Simulation summary

Q: What does PBEsol give for Cu_{Ag} in Ga2AgSe4 in P-42m (site fraction 1/4)?
A: The density of electronic states g(E) within roughly 0.4 eV on either side of the Fermi level is 0.421 states/eV per atom.

Task: estimate the HSE12s result for Pb_{Sb} in Ca5Sb3 in P6_3/mcm (site fraction 1/12).
Answer: density of electronic states g(E) within roughly 0.4 eV on either side of the Fermi level 0.220 states/eV per atom